Q: What does GGA-PBEsol give for TiW2 [Cmmm]?
A: The volume is 15.5 Å³ per atom.

Task: estimate the GGA-PBEsol result for Al4As3In3P4 [R3m] (at 3 GPa).
Answer: volume 22.6 Å³ per atom